Simulation summary

Formula  Space group  Case  Theory  Conduction band minimum below the vacuum level [eV]  expt.
lautite (CuAsS)  Pnma  (010) surface, 5.7 Å film  DFT-PBE  3.99  -
Ga3As2Sb  P3m1, #156  (11-20) slab, slab thickness = 4.1 Å  vdW-DF-cx  3.88  -
tetragonal γ-LiAlO2  -  (001) slab, slab thickness = 9.4 Å  rSCAN  2.20  -
monoclinic ZrO2  -  (001) slab, slab thickness = 5.2 Å  HSE06@PBE  2.41  ZrO2 (phase not stated): electron affinity = 2.4 eV